First-principles data

Q: What does ωB97X-D3(BJ) give for gaseous ReO2(NMe2)⁻ (doublet, anion of: (dimethylamido)dioxorhenium)?
A: The Re Hirshfeld charge is 0.25 e, the Hirshfeld charge per O atom is -0.46 e, the NMe₂ fragment Hirshfeld charge is -0.33 e, the Hirshfeld spin population on the Re atom is 0.83, the per-atom O Hirshfeld spin population is 0.04 and the Hirshfeld spin population of the NMe2 group is 0.09.

Task: estimate the ωB97X-D3(BJ) result for gaseous ReO2Cl2⁻ (singlet, anion of: dichlorodioxorhenium).
Answer: Re Hirshfeld charge 0.43 e, Hirshfeld charge per O atom -0.38 e and Hirshfeld charge per Cl atom -0.33 e

Q: What does ωB97X-D3(BJ) give for gaseous ReO⁺ (quintet, cation of: rhenium monoxide) (remark: a ground state's spin is unsure)?
A: The Re Hirshfeld charge is 1.12 e, the O Hirshfeld charge is -0.12 e, the Hirshfeld spin population on the Re atom is 3.87 and the Hirshfeld spin population on the O atom is 0.13.

Q: What does ωB97X-D3(BJ) give for gaseous ReF4 (name: rhenium tetrafluoride)?
A: The Re Hirshfeld charge is 0.82 e, the Hirshfeld charge per F atom is -0.20 e, the Hirshfeld spin population on the Re atom is 2.58 and the per-atom F Hirshfeld spin population is 0.10.